Computed values

Task: estimate the HSE06 result for an O vacancy with added H and F near the interface of amorphous Al2O3 on amorphous InGaZnO4 (0.7 Å into the amorphous InGaZnO4 from interface 2) (remark: one site in one model).
Answer: net spin moment, q = +1 1 μ_B and largest atomic Hirshfeld spin population, on O, charge state +1 0.51 μ_B

Task: estimate the HSE06 result for a Si dangling bond (backed by three Si, a centre of the Pb family) with added OH near the interface of SiO$_2$/Si(001) (model 3) (0.9 Å into the Si from interface 1) (remark: one site in one model).
Answer: net spin moment, q = 0 0.00 μ_B

Task: estimate the HSE06 result for interstitial H near the interface of amorphous SiO2 on amorphous InGaZnO4 (model 2) (5.1 Å into the amorphous InGaZnO4 from interface 2, bonded to 1 O at charge +1, bonded to 1 Ga at charge -1) (remark: one site in one model).
Answer: net spin moment, q = +1 0.00 μ_B, d$_{min}$ of the H atom (bond to O, q = +1) 1.001 Å and net atomic charge on the H atom from IAO population analysis, charge state +1 0.37 e

Task: estimate the HSE06 result for C substituting for Si close to the interface between SiO$_2$ and 4H-SiC(1-100) (1.1 Å into the 4H-SiC from interface 1, at a site bonded to 3 C + 1 O) (remark: one site in one model).
Answer: net spin moment, q = -2 0.00 μ_B, shortest bond length of the C atom, to C, charge state -2 1.605 Å and net atomic charge on the C atom from IAO population analysis, charge state -2 -0.25 e

Task: estimate the HSE06 result for interstitial hydrogen near the interface between amorphous HfO$_2$ and the underlying amorphous SiO$_2$ (0.4 Å into the amorphous SiO2 from interface 2, bonded to 1 O at charge +1, bonded to 1 Si at charge -1) (remark: one site in one model; the H stays a proton, with its electrons on the stack's own atoms).
Answer: net spin moment, q = 0 1 μ_B, d$_{min}$ of the H atom (bond to O, q = 0) 0.997 Å, net atomic charge on the H atom from IAO population analysis, charge state 0 0.39 e and largest atomic Hirshfeld spin population, on Hf, charge state 0 0.41 μ_B

Task: estimate the HSE06 result for Re substitution at Mo paired with a neighbouring H adatom, free-standing 2D 2H-MoS$_2$ (remark: such sites, shapes and spins missed their lab check).
Answer: net magnetic moment from spin at q = 0 0.0 μ_B, d$_{min}$(Re–S) in charge state 0 2.31 Å, Bader charge on Re (q = 0) 0.92 e, d$_{min}$(H–S) in charge state 0 1.38 Å, height of the H atom above the outermost atomic plane (q = 0) 1.12 Å and Bader charge on H (q = 0) -0.03 e